First-principles data

HSE06 gives TiNb3Co4Cu2 (space group Amm2, no. 38) (remark: doubtful: the cell and its end members may not have kept one structure) a mixing enthalpy with respect to P4/mbm Ti2Co2Cu and P4/mbm Nb2Co2Cu of 12.71 meV atom⁻¹.
vdW-DF2 predicts that TiNbCo2Cu (space group Pmc21, no. 26) (remark: doubtful: it includes the strain energy of another functional's geometry) has a mixing enthalpy with respect to P4/mbm Ti2Co2Cu and P4/mbm Nb2Co2Cu of 4.833 meV atom⁻¹.